* sapphire (Al₂O₃), scandium replacing aluminum (Sc(Al)), charge 0, atom: O with 3 Al at 1.84 to 1.98 Å and 1 Sc at 2.13 Å, 2.1 Å from the defect: r2SCAN net Bader charge on O in the ground state -1.61 e, O Bader charge variation ΔQ with respect to the perfect lattice 0.06 e
* amorphous HfO₂ with 6.7 OH groups/nm², surface O atom (bonded to 4 Hf; 3.5 Å below the surface's top heavy atom): r2SCAN on r2SCAN+rVV10 geometries (remark: one small patch, and a learned potential made the glass) net Bader charge of the oxygen atom in the ground state -1.30 e, final-state Bader charge of O, including the core-hole charge -0.80 e
* InGaZnO₄ in No. 10, oxygen–zinc divacancy (V(O)–V(Zn)), Ga and Zn ordered in rows, charge 0, on the O site with 2 Ga at 1.88 to 2.15 Å and 2 Zn at 1.97 Å, atom: O with 2 Ga at 1.88 to 1.95 Å and 2 Zn at 2.12 to 2.15 Å, 2.3 Å from the defect: r2SCAN net Bader charge on O in the ground state -1.29 e, O Bader charge variation ΔQ with respect to the perfect lattice 0.01 e
* dehydrated a-SiO₂ surface carrying free OH groups (1.4 per nm²) alongside strained, exposed Si atoms, surface O atom (bonded to 3 Si; 3.7 Å below the adsorbate-free surface's top heavy atom) beside intact adsorbed TaCl5, coverage 0.69 per nm²: r2SCAN on r2SCAN+rVV10 geometries (remark: one small patch, and a learned potential made the glass; the surface is metastable, as it has a lower form; at best metastable, as a reacted form is lower; a bond of the surface opens) net Bader charge of the oxygen atom in the ground state -1.67 e, final-state Bader charge of O, including the core-hole charge -0.99 e
* clean wz-ZnO(101̄0) surface, surface O atom (bonded to 3 Zn, and to Mo of the adsorbate; 0.1 Å above the adsorbate-free surface's top heavy atom; O-Zn 2.00 to 2.10 Å, O-adsorbate Mo 2.10 Å) beside the adsorbed product of the step MoO2Cl2 → MoO2Cl* + Cl*, coverage 0.75 per nm²: r2SCAN on r2SCAN+rVV10 geometries (remark: the product may have lower forms) net Bader charge of the oxygen atom in the ground state -1.24 e, final-state Bader charge of O, including the core-hole charge -0.81 e
* HfN in No. 225, bound O–vacancy pair, with the vacancy on the N site,, O next to 6 Hf: r2SCAN Bader charge on O -1.52 e, V_Bader(O) 11.3 Å3
* monoclinic ZrO₂, chlorine replacing oxygen (Cl(O)), charge +1, on the O site with 3 Zr at 2.05 to 2.16 Å, atom: O with 4 Zr at 2.05 to 2.29 Å, 4.4 Å from the defect: r2SCAN net Bader charge on O in the ground state -1.34 e, O Bader charge variation ΔQ with respect to the perfect lattice 0.02 e
* HfZrO₄ in No. 7, magnesium–vacancy complex (Mg(Hf)–V(O)), polar orthorhombic phase, Hf and Zr in alternate (001) planes, charge -2, on the O site with 2 Hf at 2.13 to 2.25 Å and 2 Zr at 2.13 to 2.26 Å, atom: O with 2 Zr at 2.06 to 2.22 Å, 1 Hf at 2.21 Å and 1 Mg at 2.22 Å, 2.2 Å from the defect: r2SCAN (remark: the vacancy's electrons may be shared out unevenly) net Bader charge on O in the ground state -1.39 e, O Bader charge variation ΔQ with respect to the perfect lattice -0.05 e